Computed values

WC run on Ga1 Ge2 Ir1 (#63), (110) surface plane, 10.7 Å slab finished: workfunction = 4.47 eV
r²SCAN run on Ba2Pt6SiAs (R-3m), (11-20) surface, 6.7 Å film finished: workfunction = 4.31 eV
DFT-LDA run on Ge1 Zr2, film, in (100) orientation,, roughly 10 Å in thickness, outermost Zr sites occupied by Hf finished: workfunction = 3.99 eV
HSE run on C1 N2 Nb6, film, in (10-10) orientation,, slab thickness of about 9 Å, indexed in the ordered cell, Nb atoms nearest the surface replaced with Ti finished: workfunction = 2.91 eV